RPBE on r²SCAN geometries gives interstitial Be in amorphous Mo<sub>2</sub>C (relaxed from the largest voids, mean over sites) (remark: not checked against measurements; a learned potential made the glass) a solution energy referenced to bulk Be of -0.18 eV.
optB88-vdW//rev-vdW-DF2 predicts that RuCl2(CO)3 on Al-terminated RuAl(100) with a preadsorbed CH3CH(CH2)CH3 density of 1.9 × 10¹⁴ cm⁻² (slab cell with a surface area of 1.07 nm²) (remark: the same calculation in rev-vdW-DF2 missed its lab check on clean surfaces; it may split as it lands) has an adsorption energy (negative values indicate binding) of -4.66 eV.
hybrid DFT (HSE06) predicts that the complex formed by Al incorporated on the Hf sublattice and Lu incorporated on the Hf sublattice in m-HfO<sub>2</sub> (charge -1, spin 1/2, about C1 symmetry, nucleus: Hf with 7 O at 2.03 to 2.28 Å, 3.72 Å from the atom with the most spin) (remark: this charge is never the stable one; the isotropic part lacks core polarization) has a principal component of A(¹⁷⁷Hf) with the smallest absolute value of -1.74 MHz, a ¹⁷⁷Hf HFC principal value A<sub>ii</sub> (second largest in magnitude) of -4.66 MHz and a hafnium-177 hyperfine interaction tensor eigenvalue farthest from zero of -5.04 MHz.
DFT (r2SCAN) gives Sb incorporated on the Al sublattice in Al<sub>3</sub>Ru<sub>2</sub> [I4/mmm] (the lowest of the inequivalent sites, rich limits set by the pure elements or spontaneous vacancies, ignoring other compounds) (remark: not checked against measurements) a dissolution energy of Sb from bulk Sb (Ru-rich) of 0.01 eV and a dissolution energy of Sb from bulk Sb (Al-rich) of 1.29 eV.
PBEsol ΔSCF on r²SCAN+rVV10 geometries predicts that a Cl atom (bonded to W; Cl-W 2.30 Å) of intact adsorbed WCl5 on CoSi<sub>2</sub>(111) (bare, Si-Co-Si termination) (coverage 0.91 per nm²) (remark: its lab check passed, but had no case like this; may be in another magnetic state; at best metastable, as a reacted form is lower) has a Cl 2p3/2 BE (vs. E<sub>F</sub>, one-point calibration to experiment) of 198.08 eV.
r²SCAN+rVV10//rev-vdW-DF2 predicts that CH<sub>3</sub>CHCH<sub>2</sub> on the Si-terminated PtSi(011) surface (axes b < a < c) with a precoverage of 15.8 Si per nm² (1.58 nm² cell) (remark: the same calculation in rev-vdW-DF2 missed its lab check on clean surfaces; the surface itself rearranges; the search may have missed a lower arrangement of the layer) has an adsorption energy (negative values indicate binding) of -2.03 eV and a change in adsorption energy relative to the clean surface (positive = weaker binding) of 0.03 eV.
hybrid DFT (HSE06) predicts that the complex formed by substitutional Au and substitutional Ga in diamond cubic Si [Fd-3m] (charge 0, spin 1, about C3v symmetry, nucleus: Si with 3 Si at 2.34 to 2.36 Å and 1 Au at 2.42 Å, 2.42 Å from the atom with the most spin, mean of 3 alike) (remark: the ground state is unsure) has a net spin within the atom's Voronoi cell of 0.257 electrons, a PAW-sphere s spin population of the atom of 0.011 electrons, a l = 1 component of the spin population in the atom's PAW sphere of 0.095 electrons and a d contribution to the site's PAW-sphere spin magnetisation of 0.004 electrons.
r²SCAN ΔSCF on r²SCAN+rVV10 geometries gives a C atom (in C11H10Co2O5; bonded to H, C and 2 Co) of the adsorbed product of the step CCTBA → CO* + C11H10Co2O5* (CCTBA dissociates at its Co-C bond) on bare, unpassivated (0001) surface of the α polymorph of Al<sub>2</sub>O<sub>3</sub> (coverage 0.73 per nm²) (remark: not checked against measurements; the product may have lower forms) a core-level C 1s binding-energy shift (relative to C bonded to H, C and 2 Co in gaseous CCTBA) of -1.15 eV, an initial-state part of the C 1s shift (relative to C bonded to H, C and 2 Co in gaseous CCTBA) of -0.37 eV and a final-state (screening) part of the C 1s shift (relative to C bonded to H, C and 2 Co in gaseous CCTBA) of -0.78 eV.